Calculated properties

According to transition-state theory on HSE06-D3(BJ)//r2SCAN+rVV10, the reaction O-H* + ZnEt2 → O-ZnEt* + C2H6 (ZnEt2 = diethylzinc) at a full inhibitor layer of (dimethylamino)trimethylsilane (bound by SiMe3(NMe2) + H* → SiC3H9* + C2H7N; 2.8 per nm²) on amorphous SiO2 film surface with an areal OH density of 4.1/nm² (lateral cell area 1.45 nm², under 10 Pa of gas) (remark: not checked against measurements; one patch of a glass that a learned potential made; the slab has a lower form; with estimated vibrations) has an Arrhenius activation energy for reaction from the adsorbed state (250 °C) of 1.05 eV, a lg(k/s⁻¹) for the reaction starting from the adsorbed state, 250 °C of 1.2, a decadic logarithm of the reverse reaction rate constant, k in s⁻¹, at 250 °C of -5.3 and a base-10 logarithm of the reactive sticking coefficient, 250 °C of -11.2.